Within DFT-r2SCAN, Ta6Mo5Mn in No. 71 is found to have a shortest Ta–Mo bond length of 2.75 Å and a shortest Ta–Mn bond length of 2.79 Å. Within DFT-r2SCAN, Li2BaZrS4 in No. 121 is found to have a shortest Zr–S bond length of 2.41 Å, a shortest Li–S bond length of 2.54 Å and a shortest Ba–S bond length of 3.19 Å.